Calculated properties

According to LAK on r2SCAN geometries, an In atom (bonded to 4 O; 3.57 Å from the defect) at an O vacancy (charge +2; the missing O was bonded to 2 In, 1 Ga and 1 Zn; nearest metals In at 2.3 Å, Zn at 2.5 Å, In at 3.0 Å, Ga at 3.3 Å and Ga at 3.4 Å) in a-InGaZnO₄ cooled at a rate of 270 × 10¹² K/s (remark: such values missed their lab check, which had only other elements; a learned potential made the glass; includes a lasting rearrangement of the glass) has a quadrupole coupling C_Q of ¹¹⁵In of -125 MHz.